| Crystal | Case | Theory | Remark | Result |
|---|---|---|---|---|
| gaseous Ni(allyl) | name: (allyl)nickel | G0W0@ωB97X-D3(BJ)//ωB97X-D3(BJ) | not checked against measurements | electron binding energy of occupied level 1, numbered downward from the highest with degenerate levels taken together 6.7 eV; electron binding energy of occupied level 2, numbered downward from the highest with degenerate levels taken together 7.5 eV; electron binding energy of occupied level 3, numbered downward from the highest with degenerate levels taken together 7.9 eV; electron binding energy of occupied level 4, numbered downward from the highest with degenerate levels taken together 7.9 eV; electron binding energy of occupied level 5, numbered downward from the highest with degenerate levels taken together 8.3 eV; electron binding energy of occupied level 6, numbered downward from the highest with degenerate levels taken together 8.5 eV |
| hydrogenated silicon-rich silicon nitride (SRN, a-SiN:H, H atomic fraction 13%) represented by Si52N56H16 | reaction Si-Si + H2 → Si-H + H-Si of one molecule with one Si-Si bond, at one 2.37 Å bond picked as typical, with the attacked Si bonded to 2 N and 2 Si, and the leaving Si to 1 H, 2 N and 1 Si at angles of 100°, 114° and 119° to the bond | r²SCAN+rVV10 | this method missed its lab check on reaction energies; the glass is a bond-switching model | energy of the product minus that of the free molecule plus the empty glass 0.76 eV |
| clean β2(2×4) reconstruction of GaAs(001) | reaction Sb(CH3)3(g) → Sb(CH3)2* + CH3* (dissociative adsorption; Sb(CH3)2 goes to the As atom and CH3 to the Ga atom) at a threefold atom at the trench's edge and the dimer atom that it bears (bare Ga and bare As), 2.55 nm² cell | r²SCAN+rVV10 | - | difference in zero-point energy between the transition state and the adsorbed state -0.04 eV; ZPE correction to the apparent activation barrier, measured from the separated reactants 0.01 eV; zero-point energy correction to the adsorption energy before reaction 0.06 eV; ZPE(product) − ZPE(separated reactants) 0.03 eV |
| reaction NiCp(NO)* → Ni(cyclo[CCHCHCHCH])(NO)* + H* on Ni-terminated δ-Ni2Si(100) (axes b < a < c) precovered with 4.8 I per nm² | 1.05 nm² cell | rev-vdW-DF2 | - | dTS(C-H), breaking bond 1.74 Å; rigid-slab imaginary frequency at the first-order saddle point, given as a positive number 713 cm-1; net atomic Bader charges summed over the adsorbate in the transition state -0.16 e; zero-point energy correction to the forward activation energy -0.15 eV |
| an N vacancy near the interface of SiO2 on GaN(1-100) | 0.5 Å into the GaN from interface 1, total charge +1, reaction: the N vacancy + H2 → 2 H on its cations | DFT (r2SCAN) | one path at one site in one model; may include a change elsewhere in the stack; only one step of a longer route, starting from an intermediate; only H's modes are counted; not checked against measurements | ZPE correction to the forward barrier (H) -0.050 eV; zero-point energy correction to the forward activation energy, with deuterium -0.035 eV; zero-point shift of the backward barrier, protium -0.050 eV; zero-point correction to the reverse barrier with deuterium -0.036 eV; ZPE correction to the reaction energy (H) 0.000 eV; ΔZPE of reaction for D 0.000 eV |
| Sn-doped α-Ga2O3 (R-3c) with 3.12% of the Ga sites substituted (1.3×10²¹ cm⁻³) | periodic array of neutral dopants, at the undoped r2SCAN lattice, no spin-orbit coupling | HSE06 on r²SCAN geometries | not checked against measurements | εF − εc for the undoped host with a jellium background at matched electron concentration 1.335 eV |
| freestanding (100)-oriented ZrO2 thin film 6 cation layers thick, cut from the ferroelectric orthorhombic Pca2_1 phase | polar axis c, 1×2 cell, bare, doped with 1 Nb for Zr and 1 N for O per 51 Å² cell, dopants in the outermost cation layer | LDA on r²SCAN+rVV10 geometries | not checked against measurements | solution energy of Nb taking up monoclinic NbON and giving off monoclinic ZrO2 -0.047 eV per Nb; ΔE_vac(doped) − ΔE_vac(undoped) with ΔE_vac taken as dopant-side face minus far face -0.20 eV |
| (101)-oriented alpha-cristobalite SiO2 with 4.9 Q3 Si-OH surface sites per nm² | band of the Si-O stretch of OH bonded to Si (mixed with the bend of OH bonded to Hf and Si; bend of OH bonded to Si; the higher in wavenumber of 2 such; one mode per cell) at the reacting site after the step Hf-O-H* + SiH3(NiPr2) → Hf-O-SiH3* + HNiPr2 (earlier: HfCl4 binds at O-H and loses Cl as HCl, then H2O replaces the grafted group's Cl with OH, releasing HCl (three times)), 1.6 nm² cell | r²SCAN+rVV10 | not checked against measurements; the product may have lower forms | IR intensity per cell from the dynamic dipole normal to the surface 7.5 km/mol |